Computed values

Within RPBE + harmonic transition-state theory on rescaled r²SCAN geometries and vibrations, I migration by the interstitial mechanism in RhSi (Pnma) (at rest I takes a site of Si and pushes that atom out, in the fastest direction, along [010]) (remark: not checked against measurements; the lowest interstitial has a host atom off its site, which may take a high barrier to reach; the small cell strains the interstitial, raising its energy; the small cell strains the saddle, raising its energy; one saddle of the network is mostly a move of host atoms, with an assumed prefactor; a lower path may have been missed; most of the impurity would be trapped at vacancies, so a measured diffusivity would be lower) is found to have a log10 of the diffusion coefficient in m²/s at 100 °C of -40.8, a log10 of the diffusion coefficient in m²/s at 400 °C of -25.6, a log10 of the diffusion coefficient in m²/s at 800 °C of -18.6, a diffusion Ea (local Arrhenius slope, 400 °C) of 2.52 eV and a log₁₀[D₀/(m² s⁻¹)] at 400 °C of -6.7.

Within r²SCAN, an In atom (bonded to 5 O; 3.59 Å from the defect) at interstitial H (charge -1; as a hydroxyl; nearest metals Zn at 2.4 Å, In at 2.5 Å, Zn at 2.6 Å, In at 2.8 Å and In at 3.1 Å) in non-crystalline In-Zn oxide of metal composition In:Zn = 2:1 (remark: not checked against measurements; a learned potential made the glass; metals trap two of the electrons, and in HSE06 such forms are almost never as stable as charge +1; includes a lasting rearrangement of the glass; without the cell's charged background, about 0.2 eV higher per unit of positive charge; with the core hole its sign may differ) is found to have an initial-state In 1s core-level binding energy shift relative to the In average in the defect-free film of -0.21 eV and an In 1s binding energy shift without final-state effects, relative to the same atom in the absence of the defect of -0.22 eV.

Within rev-vdW-DF2, SiH3CH3 on tetragonal MoSi2(112), Si-terminated, precovered with N(CH3)2 (4.0 nm⁻²) (A = 1.24 nm²) is found to have a carbon–hydrogen bond length in the adsorbate of 1.10 Å, a carbon–silicon bond length in the adsorbate of 1.88 Å and a max. Si-H bond length (adsorbate) of 1.50 Å.

Al on B's site next to B on N's site in h-BN (P63/mmc) (at the measured lattice, charge 0) was studied in r²SCAN (remark: such values missed their lab check, which had only other elements), where its initial-state B 1s BE shift vs. pristine bulk (one atom, 1.0 Å from defect center) equals -1.87 eV, its initial-state B 1s core-level binding-energy shift relative to the perfect crystal (single atom 1.9 Å from the defect center, lower value of the 2 inequivalent sites at that distance) equals -1.15 eV, its initial-state B 1s core-level shift (CLS, binding-energy scale) from pristine bulk for one atom in the shell 1.9 Å from the defect center, higher in value of the shell's 2 site classes equals -1.05 eV, its mean initial-state B 1s binding energy shift of 2 atoms at 2.8 Å from the defect centre, relative to the pristine crystal equals -0.46 eV, its initial-state B 1s BE shift vs. pristine bulk (one atom, 3.1 Å from defect center) equals 0.83 eV and its initial-state B 1s BE shift vs. pristine bulk (one atom, 3.4 Å from defect center) equals 0.04 eV.

Within r²SCAN, brittle cleavage along a (111) sheet of Ru solutes occupying Rh lattice sites in Rh (Fm-3m) (Ru coverage 4.0 atoms nm⁻² or 1 per 4 primitive 1×1 cells, no net cell charge, cleavage through a 2.19 Å interlayer gap) (remark: not checked against measurements; may be of another magnetic state; r2SCAN probably overstates the clean faces' magnetism) is found to have an ideal work of separation to form two relaxed surfaces of 4.71 J m⁻².

Within HSE06 on r²SCAN+rVV10 geometries, polar orthorhombic (Pca21) HfO2 with Y on 6.25% of the cation sites and W on 3.12% of the cation sites (stress-free, one quasi-random Hf29Y2WO64 cell, uniform polarization reversal through the tetragonal structure) is found to have a calculated band gap Eg (at the transition state) of 4.2 eV.

the second intermediate in the aqueous cleavage of the Si-O bond of Si(OH)2-O in the ring Si(OH)2O(SiH2O)3 (a cluster model of SiO2) by HF (3 further explicit waters, etchant at 1 mol/L, associative path; at this point: adduct) was studied in ωB97M-V/SMD//B3LYP-D4, where its Wiberg bond order (WBO) of the silicon–oxygen bond to the leaving group equals 0.64, its charge of the departing O atom in the intrinsic atomic orbital basis equals -1.00 e and its Wiberg bond index (WBI) for the new Si-F bond equals 0.45.

ZrCp(NMe2)3 adsorbed on bare hexagonal La2O3(0001) (coverage 0.83 per nm², intact) was studied in ωB97M-V//r²SCAN+rVV10 (remark: not checked against measurements), where its adsorption energy (negative if bound) equals -2.45 eV.

Ir on Zn's site in wurtzite ZnO (P63mc) (charge +1, spin 1, about Cs symmetry, nucleus: O with 3 Zn at 1.96 to 2.04 Å and 1 Ir at 2.01 Å, 2.01 Å from the atom with the most spin, mean of 2 alike) was studied in HSE06 (remark: the sign means little, as η is near 1), where its ¹⁷O quadrupolar coupling constant CQ equals -3.23 MHz and its asymmetry of the EFG tensor equals 0.98.

Ge(111), with one Cl on each top Ge atom, after adsorbing 1.6 O per nm² (1.25 nm² cell) was studied in r²SCAN+rVV10 (remark: a rebuilt layer, which a real surface needn't reach; this method missed its lab check on level shifts), where its Ev of the slab's upper half relative to E_vac equals -6.26 eV and its LUMO level of the upper half of the slab relative to vacuum equals -5.48 eV.

Within r²SCAN+rVV10, polar orthorhombic ZrO2 (S.G. 29, Pca21), 1.56% O site vacancies, uncompensated (epitaxially matched to polar-phase (001) at -2% in-plane biaxial strain, oriented to minimize its own energy, Zr32O63 cell) (remark: not checked against measurements) is found to have an energy difference from the polar Pca2_1 film, E − E_film(Pca2_1) of -21.6 meV per formula unit.

Within TASK on r²SCAN geometries, Zn2SnO4 (P4122) with a 3.12% Si fraction on the Zn sublattice (7.7×10²⁰ cm⁻³) (neutral dopants periodically arranged on sites of symmetry 2 with 4-fold oxygen coordination, undoped lattice constants from r2SCAN, SOC omitted) (remark: the same calculation in HSE06 missed its lab check; another form is close in energy, and other methods may prefer it) is found to have a calculated band-gap change ΔEg for jellium electron doping of the pure host to the same carrier concentration of -0.054 eV, an optical band gap widening (undoped host, same electron concentration, jellium background) of 1.244 eV, an optical effective mass of the undoped host with the same number of electrons added in a jellium background of 0.482 m_0 and a bare plasma frequency ωp of the dopant-free host with equally many electrons in jellium of 2.10 eV.

Within LDA, polar Pca2₁ HfO2 containing La on 12.5% of cation sites together with compensating O-site vacancies on 3.12% of O sites ((001) epitaxial film, 0% biaxial strain, alloy modeled by one Hf28La4O62 SQS, polarization reversal of 32 formula units along the lowest path found without constraints) (remark: not checked against measurements) is found to have a ΔEsw (switching barrier) of 80.9 meV per formula unit.

Within r²SCAN, Al3Sc (Pm-3m) (L1₂, (111) plane, [-1-12] shear direction, other stresses zero) is found to have a Cauchy shear stress at 1.4% shear strain of 1.20 GPa, a Cauchy shear stress at 3.5% shear strain of 2.97 GPa, a Cauchy shear stress at 7% shear strain of 5.69 GPa, a Cauchy shear stress at 10.5% shear strain of 7.98 GPa, a Cauchy shear stress at 14% shear strain of 9.12 GPa and a Cauchy shear stress at 17.5% shear strain of 10.2 GPa.

The reaction Si-H* + Ti(NMe2)4 → Si-Ti(NMe2)3* + HNMe2 (ligand exchange on a hydrogen-ended surface) on Si(110), with one H on each top Si atom (1.25 nm² cell) was studied in r²SCAN+rVV10, where its d(Ti–Si) of the new bond in the product equals 2.71 Å.

Within r²SCAN, an In atom (bonded to 6 O; to 5 O without the defect; 3.92 Å from the defect) at an O vacancy (charge +2; the missing O was bonded to 2 In and 1 Ga; nearest metals Ga at 2.0 Å, In at 2.3 Å, In at 2.5 Å, Ga at 2.7 Å and In at 3.0 Å) in non-crystalline In-Ga oxide of metal composition In:Ga = 2:1 (remark: not checked against measurements; a learned potential made the glass; without the cell's charged background, about 0.2 eV higher per unit of positive charge; with the core hole its sign may differ) is found to have an initial-state In 1s core-level binding energy shift relative to the In average in the defect-free film of -0.03 eV and an In 1s binding energy shift without final-state effects, relative to the same atom in the absence of the defect of -0.25 eV.

Interstitial Ar in wurtzite BeO (P63mc) was studied in DD-RSH-CAM (remark: the carriers may be the host's own; a lower state may be missing; the host's gap may be too wide; the guest may have taken a host atom's site; this method missed its lab check), where its (+2/0) level relative to the valence band maximum equals 4.82 eV and its (+2/0) level's depth below the conduction band minimum equals 6.84 eV.

Ag on Ti's site in tetragonal SrTiO3 (I4/mcm) (net spin 1 μB at charge 0 and 2 μB at charge -1) was studied in HSE06 + one-dimensional multiphonon theory (remark: one charge is never the lowest (negative U); the carrier changes its orbital on the way; depends on the cell's size; may include a distortion of the host itself; depends on where the coupling is taken; such values missed their lab check badly, and real capture can be far faster), where its electron trapping cross-section at room temperature, direct multiphonon mechanism, trap charge 0 before capture equals 1.1e-19 cm², its electron trapping cross-section at 150 K, direct multiphonon mechanism, trap charge 0 before capture equals 3.5e-20 cm², its electron trapping cross-section at 450 K, direct multiphonon mechanism, trap charge 0 before capture equals 3.7e-19 cm², its direct multiphonon rate coefficient for electron capture at room temperature into the defect with initial charge q = 0 equals 1.3e-12 cm³/s and its thermal activation energy of σn near 300 K, electron capture at q = 0 equals 0.07 eV.

Within optB88-vdW on rev-vdW-DF2 geometries, an ordered monolayer of the phosphonic acid C18H39O3P (R-PO(OH)2 → RPO3H* + H*, R = octadecyl, H* on a surface anion) on clean (10-10) facet of GaN (Γ = 2.43 molecules nm⁻², 2/cell) (remark: not checked against measurements; protons moved, so the layer isn't quite the equation's product) is found to have a monolayer formation energy per molecule from the uncoated substrate and the vapor (negative values favorable) of -7.16 eV.

Within one-shot HSE06 on r²SCAN+rVV10 orbitals and geometries, a free-standing (101) slab of tetragonal (P42/nmc) Hf0.5Zr0.5O2 with 6 cation layers (indexed on a 3.6 × 3.6 × 5.2 Å cell, Hf and Zr in alternate planes, bare, doped with 1 Ta for Hf and 1 N for O per 45 Å² cell, dopants in the second cation layer) (remark: the same calculation in r2SCAN+rVV10 missed its lab check; the doped film is only metastable; the doped film is only metastable with the dopants in the middle) is found to have a dopant segregation energy referenced to the mid-film site, negative when segregation is favored of -0.439 eV per Ta.

Within r²SCAN+rVV10, the etch step (*Si)2SiH2 → the surface without it + SiH2(g) (SiH2 leaving; once the site has reacted with 1 H2) on H-terminated Si0.5Ge0.5(100)-(2×1) with one H per dimer atom (initial coordination shell of Si: two H at 1.49 and 1.49 Å, two Si at 2.35 and 2.35 Å, rupture of the 2.35 Å bond, supercell area 1.22 nm²) (remark: this method missed its lab check on desorption; one random arrangement of the alloy) is found to have an energy of reaction to form the isolated products of 4.93 eV.

cyclo[CCCH2CH2CCHCH2CH]* + * → cyclo[CCCH2CH2CCCH2CH]* + H* over Ir(100) was studied in non-spin-polarized r²SCAN+rVV10//rev-vdW-DF2 (remark: the same calculation in rev-vdW-DF2 missed its lab check; these minima needn't be the lowest), where its activation barrier of the forward step, referenced to the local minimum just before the saddle point equals 0.048 eV and its reverse activation energy relative to the adjacent product-side local minimum equals 0.803 eV.

The recoil ejection of HfF from the surface of initially bare amorphous HfO2, then modified (O replaced by 2 F: 10.0 per nm²) (kick along the outward normal to the group HfF as a whole with ligands that it shared with its neighbours, which has 5 Hf-O, 2 Hf-F and 1 F-Hf bonds to the surface and whose Hf lies 3.97 Å below the highest atom, 1.19 nm² cell at 0 K) was studied in RPBE on r²SCAN geometries (remark: not checked against measurements; a learned potential made the glass), where its ΔE for removal of neutral HfF to infinity (all atoms frozen) equals 17.64 eV.

rock salt AlN with Ga on 8.33% of the cation sites and Gd on 8.33% of the cation sites (stress-free, one quasi-random Al40Ga4Gd4N48 cell) was studied in r²SCAN+rVV10 (remark: this method missed its lab check), where its energy difference from the wurtzite phase, E − E_wurtzite equals 422.2 meV per formula unit.

Within RPBE on rescaled r²SCAN geometries, I bound to the N vacancy in TaN (P-6m2) (I coordinated by 6 Ta and 8 N, vacancy formation energy included, I from HI releasing H2, removed N referenced to elemental N) (remark: not checked against measurements; the small cell strains the trapped impurity, raising its energy) is found to have an E_sol (no ZPE) of 11.95 eV and a solution energy E_sol with r²SCAN ZPE of 12.00 eV.

A nearest-neighbor F(O)–F(O) pair in HfZrO4 (Pc) (polar orthorhombic phase, Hf and Zr in alternate (001) planes, charge -1, spin 1/2, on the O site with 1 Hf and 2 Zr at a mean 2.11 Å and the O site with 1 Hf and 2 Zr at a mean 2.11 Å, about C1 symmetry, nucleus: Hf with 7 O at 2.04 to 2.26 Å, 5.79 Å from the atom with the most spin) was studied in PBEsol on HSE06 geometries (remark: hardly checked against measurements for such a metal; this charge is never the stable one; the isotropic part lacks core polarization), where its Hf-177 isotropic HFCC equals 22.3 MHz and its dipolar ¹⁷⁷Hf hyperfine coupling constant T (A∥ = a_iso + 2T) equals 0.57 MHz.

Within DD-r²SCAN, a nearest-neighbor Mg(Ga)–Al(Ga) pair in β-Ga2O3 (minimum-energy configuration at every charge state) (remark: not checked against measurements) is found to have a relaxation volume of the defect with charge 0 of 0.8 Å³.

gaseous GeCl2(NMe2) (name: dichloro(dimethylamido)germanium) was studied in CCSD(T)//ωB97X-D3(BJ) (remark: not checked against measurements; the ion is at best metastable), where its adiabatic IE equals 7.27 eV.

the fifth transition state in the aqueous cleavage of the Si-O bond of Si(NH2)2(OH)-OSiH3 (a cluster model of silicon oxynitride) by HF with HCl (3 further explicit waters, etchant at 1 mol/L, its parts already together, associative path; at this point: H transfer) was studied in B3LYP-D4/C-PCM, where its length of the Si–O bond to the leaving group equals 1.747 Å and its unsigned wavenumber of the imaginary mode equals 208 cm-1.

an adlayer of atomic P on Al/Ru-terminated RuAl(110) (1.01 nm² cell) was studied in rev-vdW-DF2, where its work function at a coverage of 13.8 per nm² equals 5.01 eV, its adsorbate Bader charge, averaged over the adlayer, at 13.8 adsorbates/nm² equals -0.26 e, its work function at a coverage of 15.8 per nm² equals 4.87 eV and its adsorbate Bader charge, averaged over the adlayer, at 15.8 adsorbates/nm² equals -0.19 e.

Within harmonic transition-state theory on optB88-vdW//rev-vdW-DF2, the reaction CoH(PF3)4* → Co(PF3)4* + H* on Si-terminated CoSi2(111) precovered with 2.7 N(CH3)2 per nm² (1.49 nm² cell) (remark: the same calculation in rev-vdW-DF2 missed its lab check on clean surfaces' barriers; may be too fast, as any rise to the separated fragments isn't counted) is found to have a log10 of the forward rate constant in s⁻¹ at 200 °C of 13.0, a log10 of the forward rate constant in s⁻¹ at 300 °C of 13.1, a log10 of the forward rate constant in s⁻¹ at 400 °C of 13.1 and a log10(reaction probability per collision from the gas) at 300 °C, site blocking by the layer ignored of 0.0.

monolayer puckered GeS (free-standing) containing F_S was studied in HSE06 (remark: not checked against measurements), where its zero-charge formation energy from gaseous F2 and α-S equals -1.14 eV.